Simulation summary

1. bare θ-TaN(0001), ending in Ta, surface Ta atom (bonded to 3 N, and to 2 C, O and Mo of the adsorbate; level with the adsorbate-free surface's top heavy atom) beside reacted Mo(CO)6 (split into C5MoO5 (on Ta) and CO (on Ta)), surface coverage 1.12 nm⁻²: r2SCAN+rVV10 (remark: the surface is metastable, as it has a lower form; other products may be lower) distance from Ta to its nearest bonded N neighbour 2.17 Å, longest Ta–N bond length 2.27 Å, distance from Ta to the nearest C atom of the adsorbate 2.03 Å, d_max(Ta–C) to the adsorbate 2.26 Å, surface–adsorbate Ta–O bond length 2.23 Å, surface–adsorbate Ta–Mo bond length 2.86 Å
2. monoclinic HfO2 (P21/c), La on Hf's site, charge +2, spin 3/2, about C1 symmetry, nucleus: Hf with 7 O at 2.00 to 2.31 Å, 7.45 Å from the atom with the most spin: HSE06 (remark: a lower, rearranged state exists) Voronoi atomic spin population ρ -0.013 electrons, s-orbital spin population in the atom's PAW sphere -0.001 electrons, d contribution to the site's PAW-sphere spin magnetisation -0.013 electrons
3. amorphous multicomponent oxide with In, Ga and Zn cations in a mole ratio of 2:1:1, O atom (bonded to 1 In, 1 Ga and 2 Zn at 1.95 to 2.17 Å), undefected host, quenched structure no. 8: r2SCAN with semicore states (remark: such values missed their lab check; a learned potential made the glass) nuclear quadrupole coupling constant C_Q of ¹⁷O 3.15 MHz
4. the reaction Cu(P(CH3)3)(acac)(g) + 1/2 [Al(N(CH3)2)3]2(g) → Cu(s) + Al(N(CH3)2)2(acac)(g) + P(CH3)3(g) + CH3NCH2(g) + 1/2 H2(g), acac: acetylacetonate: optB88-vdW//rev-vdW-DF2 (remark: this method missed its lab check, putting depositions too far uphill) E_elec(products) − E_elec(reactants) 0.28 eV, reaction free energy ΔG(T = 200 °C, pi = 1 bar for each gas) -1.42 eV, reaction free energy ΔG(T = 300 °C, pi = 1 bar for each gas) -1.72 eV, reaction free energy ΔG(T = 400 °C, pi = 1 bar for each gas) -2.02 eV
5. gaseous S(OEt)2⁻, doublet, anion of: diethoxosulfur: ωB97X-D3(BJ) zero-point energy 3.778 eV
6. InGaZnO4 (amorphous), reaction Zn-O + H2 → Zn-H + H-O of one molecule with one Zn-O bond, for one 1.99 Å bond taken as typical, with O (coordinated to 3 Zn and 1 In, at 107°, 108° and 126° to the bond) displaced from the attacked Zn (4-fold coordinated by O): r2SCAN on r2SCAN+rVV10 geometries (remark: barely checked against measurements; a learned potential made the glass; other bonds change too; probably about 0.2 eV too low, to judge by coupled cluster on molecules; the search is unsure in glasses with a metal; reducing the cations instead may be far more favourable) ETS (vs. free gas + empty glass) 1.64 eV, energy barrier relative to the most stable pre-reaction complex at the bond 0.76 eV
7. a free-standing (010) film of 6 cation layers cut from polar orthorhombic (Pca21) ZrO2, polar axis c, 2×1 cell, bare, doped with 1 Ge for Zr per 54 Å² cell, dopants in the outermost cation layer: r2SCAN+rVV10 (remark: not checked against measurements) ⟨ECoN⟩ of Ge 3.9, mean Ge bond distance 1.785 Å, average Bader charge of Ge 2.43 e, mean Δ(bond vector) far from dopants 0.01 Å
8. extra In atom at an interstitial site near the amorphous Al2O3/amorphous InGaZn4O7 interface, 0.7 Å into the amorphous InGaZn4O7 from interface 2, bonded to 5 O at charge +3, bonded to 5 O at charge +1, Fermi level at the VBM of amorphous InGaZn4O7, against tetragonal In: HSE06 (remark: one site in one model; includes a wider rearrangement of the stack; the defect moves or rebonds away from this site; a hybrid's energy for a metal is a doubtful reference; not checked against measurements) formation energy of the defect with charge q = +2 -3.72 eV, formation energy of the defect with charge q = +1 -1.16 eV
9. alpha-aluminum oxide, defect pair of an O interstitial and a substitutional Si impurity at the Al site (O_i–Si_Al), charge state -3: r²SCAN (remark: such values missed their lab check) initial-state O 1s core-level shift (CLS, binding-energy scale) from pristine bulk for one atom in the shell 3.5 Å from the defect center, higher in value of the shell's 2 site classes -0.56 eV, initial-state O 1s core-level shift ΔEB with respect to the perfect crystal for the atom at 3.6 Å from the defect centre -1.46 eV, initial-state O 1s core-level shift ΔEB with respect to the perfect crystal for the atom at 3.8 Å from the defect centre -2.09 eV, initial-state O 1s core-level shift ΔEB with respect to the perfect crystal for the atom at 3.9 Å from the defect centre -2.30 eV
10. intermediate in the aqueous cleavage of the Y-O bond of YF2(H2O)-OY(OH)2(H2O) (a cluster model of Y2O3) by HF with H3O⁺, 3 further explicit waters, etchant at 1 mol/L, its parts already together, a path on which the metal first binds the new group; at this point: with the bond whole and a new group other than water on the metal: ωB97M-V/SMD//B3LYP-D4 Wiberg bond index (WBI) for the Y-O bond to the departing group 0.45
11. α-cristobalite SiO2(101) with 4.9 OCH3 per nm², one impact of a neutral 50 eV Ar atom, incident along the normal, on a line that passes 2.00 Å from H 1.9 Å above the top and 1.51 Å from H 0.6 Å above the top, slab temperature 0 K, depth below the host's uppermost atom (above it counts as negative): r2SCAN molecular dynamics (remark: one trajectory, not a mean) potential energy gain after 26.2 fs 3.73 eV, potential energy gain after 30.6 fs 3.50 eV, potential energy gain after 49 fs 6.42 eV, potential energy gain after 68.4 fs 27.29 eV, potential energy gain after 117.7 fs 19.81 eV, potential energy gain after 253.4 fs 9.22 eV
12. β-Si3N4(10-10) (NH2: 4.5 nm⁻², NH: 4.5 nm⁻²), band of the scissor of NH2 bonded to Si (the lower in wavenumber of 2 such; one mode per cell) at the reacting site after the step N-H* + Hf(NMe2)4 → N-Hf(NMe2)3* + HNMe2, 1.3 nm² surface cell: PBEsol (remark: not checked against measurements; the product may have lower forms) out-of-plane IR intensity per cell 13 km/mol
13. an O vacancy in amorphous In-Ga-Mg oxide (In:Ga:Mg = 1:1:1), mean over sites: HSE06 + transition-state theory with r2SCAN prefactors (remark: a learned potential made the glass; not checked against measurements) log10 of the vacancy jump rate in Hz at 100 °C, lowest-barrier jump, charge state +2 4.5, log10 of the vacancy jump rate in Hz at 250 °C, lowest-barrier jump, charge state +2 7.0, log10 of the vacancy jump rate in Hz at 400 °C, lowest-barrier jump, charge state +2 8.3
14. dissociation of adsorbed CH3CH2OH into adsorbed CH3CHOH and H on CH3-precovered Ru(0001) (5.9 CH3 per nm²), supercell area of 1.02 nm²: r2SCAN+rVV10//rev-vdW-DF2 (remark: the same calculation in rev-vdW-DF2 missed its lab check on clean surfaces' barriers; it binds differently on the clean surface) transition-state destabilisation relative to the clean surface, both energies referenced to the gas (positive = less stable) 0.60 eV
15. amorphous multicomponent oxide with In, Ga and Zn cations in a mole ratio of 2:1:2, O atom (bonded to 2 In and 1 Zn; 2.80 Å from the defect) at an O vacancy (charge +2; the missing O was bonded to 2 In, 1 Ga and 1 Zn; nearest metals Ga at 1.6 Å, Zn at 2.1 Å, In at 2.6 Å, In at 2.8 Å and Zn at 3.4 Å): LAK on r2SCAN geometries (remark: such values missed their lab check; a learned potential made the glass) nuclear quadrupole coupling constant C_Q of ¹⁷O 5.66 MHz
16. rhombohedral BTO (R3m), Co interstitial (Co_i), μi = μi(pure element) for every species: r2SCAN with HSE06 band edges (remark: a lower state may be missing; not checked against measurements) formation energy (EF = Eg/2) 2.00 eV, stable charge state q at midgap EF 2 e